DFT results

clean AlN(10-10), ordered monolayer of the alcohol C18H38O (R-OH → RO* + H*, R = octadecyl, H* on a surface anion), 4.32 molecules per square nanometre, with 2 in the computational cell by rev-vdW-DF2 (remark: this kind of calculation missed its lab check; such changes were mostly too negative) → Φ_coated − Φ_uncoated (step in E_vac at zero band bending) -0.23 eV
bare RuAl(110), ordered monolayer of the amine C8H19N (R-NH2 → RNH2*, R = octyl), 5.32 molecules per nm², 2 per cell by optB88-vdW on rev-vdW-DF2 geometries (remark: this kind of calculation missed its lab check; r2SCAN+rVV10's magnetism here may be an artefact; such changes were mostly too negative; noisy by about 0.05 eV; its size may be too small, as electrons may leak into the layer) → work-function modification Δϕ due to the coating -3.15 eV
bare Al(111) substrate, ordered monolayer of the phosphonic acid C8H19O3P (R-PO(OH)2 → RPO3* + H2, R = octyl), 4.84 molecules per square nanometre, with 1 in the computational cell by rev-vdW-DF2 (remark: this kind of calculation missed its lab check; such changes were mostly too negative; a thicker slab binds a little more weakly; the molecules pull a cation off the surface, and may etch it) → work-function modification Δϕ due to the coating -1.81 eV
Al2O3(0001) (α phase, clean surface), ordered monolayer of the thiol C18H38S (R-SH → RS* + H*, R = octadecyl, H* on a surface anion), 2.56 molecules per square nanometre, with 1 in the computational cell by r²SCAN+rVV10 on rev-vdW-DF2 geometries (remark: this kind of calculation missed its lab check; such changes were mostly too negative) → Φ_coated − Φ_uncoated (step in E_vac at zero band bending) 0.92 eV
bare rutile TiO2(110), ordered monolayer of the sulfonic acid C18H38O3S (R-SO3H → RSO3* + H*, R = octadecyl, H* on a surface anion), 3.49 molecules per nm², 2 per cell by r²SCAN+rVV10 on rev-vdW-DF2 geometries (remark: this kind of calculation missed its lab check; sensitive to the slab's thickness; such changes were mostly too negative) → Φ_coated − Φ_uncoated (step in E_vac at zero band bending) -0.66 eV
clean rutile SnO2 (110) surface, ordered monolayer of the thiol C10H5F17S (R-SH → RS* + H*, R = 1H,1H,2H,2H-perfluorodecyl, H* on a surface anion), 1.86 molecules per square nanometre, with 2 in the computational cell by BEEF-vdW on rev-vdW-DF2 geometries (remark: this kind of calculation missed its lab check; sensitive to the slab's thickness; such changes were mostly too negative) → Φ_coated − Φ_uncoated (step in E_vac at zero band bending) -0.46 eV